Within r2SCAN, Mg1 O1 Sc2 in P6_3/mmc is found to have a bulk resistivity at room temperature of 27.0 μΩ cm.
Li1 Pd6 Te1 in I4/mmm was studied in r2SCAN, where its bulk resistivity at room temperature equals 11.9 μΩ cm.
Within r2SCAN, Pt6 Tb1 Zr1 in Fm-3m is found to have a bulk resistivity at room temperature of 11.1 μΩ cm.
As4 S3 Y8 in C2/m was studied in r2SCAN, where its bulk resistivity at room temperature equals 47.1 μΩ cm.
Within r2SCAN, Ho1 Pt1 in Pnma is found to have a bulk resistivity at room temperature of 20.2 μΩ cm.
Within PBEsol, Te4 Tl1 Y5 in I4/m is found to have a bulk resistivity at room temperature of 39.7 μΩ cm.
Cu3 Pd1 Sr4 in P-6m2 was studied in r2SCAN, where its bulk resistivity at room temperature equals 13.7 μΩ cm.
Within r2SCAN, Hg1 N1 Ti2 in P6_3/mmc is found to have a bulk resistivity at room temperature of 18.8 μΩ cm.
rock-salt VC in Fm-3m was studied in r2SCAN, where its bulk resistivity at room temperature equals 34.7 μΩ cm. Experimentally, it has a resistivity of 156 μΩ cm (293 K).
Within r2SCAN, As5 Sc6 Se1 in C2/m is found to have a bulk resistivity at room temperature of 16.2 μΩ cm.
Cu4 Ge2 Nd3 Sn2 in Immm was studied in r2SCAN, where its bulk resistivity at room temperature equals 22.6 μΩ cm.
Within PBEsol, PaCu2In in Fm-3m is found to have a bulk resistivity at room temperature of 14.4 μΩ cm.
ScTi2N2 in R-3m was studied in r2SCAN, where its bulk resistivity at room temperature equals 38.2 μΩ cm.
Within r2SCAN, Al2 C1 Ta3 in P4_132 is found to have a bulk resistivity at room temperature of 70.3 μΩ cm.
In2 Pt2 Sc1 in Pmmn was studied in r2SCAN, where its bulk resistivity at room temperature equals 25.4 μΩ cm.
N5 Sc4 Ta1 in Immm was studied in r2SCAN, where its bulk resistivity at room temperature equals 46.2 μΩ cm.
TaRhGa in P-62m was studied in PBEsol, where its bulk resistivity at room temperature equals 79.9 μΩ cm.
Rh2 Th5 in C2/c was studied in PBEsol, where its bulk resistivity at room temperature equals 114.3 μΩ cm.
NdMg3 in Fm-3m was studied in r2SCAN, where its bulk resistivity at room temperature equals 19.3 μΩ cm.
HoIn2 in Cmmm was studied in r2SCAN, where its bulk resistivity at room temperature equals 22.6 μΩ cm.
Within r2SCAN, rock salt zirconium monocarbide is found to have a bulk resistivity at room temperature of 18.2 μΩ cm. In experiments on it, the resistivity is 42 μΩ cm (298 K).
Within r2SCAN, diindium sulfide in P-3m1 is found to have a bulk resistivity at room temperature of 53.9 μΩ cm.
CsCl-type ScAg was studied in r2SCAN, where its bulk resistivity at room temperature equals 20.4 μΩ cm.
Within r2SCAN, Zr2InN in P63/mmc is found to have a bulk resistivity at room temperature of 31.5 μΩ cm.
In2 Sc1 in Cmmm was studied in r2SCAN, where its bulk resistivity at room temperature equals 18.9 μΩ cm.
Ge4 Lu5 in Cmce was studied in r2SCAN, where its bulk resistivity at room temperature equals 64.8 μΩ cm.
KPr3Se4 in P63/mmc was studied in r2SCAN, where its bulk resistivity at room temperature equals 111.0 μΩ cm.
Within r2SCAN, Ge6 Rh7 Sc4 in Im-3m is found to have a bulk resistivity at room temperature of 42.6 μΩ cm.
Within r2SCAN, Os1 Tm3 in Pnma is found to have a bulk resistivity at room temperature of 106.8 μΩ cm.
TaV2C in C2/m was studied in r2SCAN, where its bulk resistivity at room temperature equals 33.4 μΩ cm.
Bi1 C1 Hf2 in R-3m was studied in r2SCAN, where its bulk resistivity at room temperature equals 26.5 μΩ cm.
Within r2SCAN, Ti2InC MAX phase is found to have a bulk resistivity at room temperature of 11.8 μΩ cm. In experiments on Ti2InC (P63/mmc), the resistivity is 20 μΩ cm (300 K).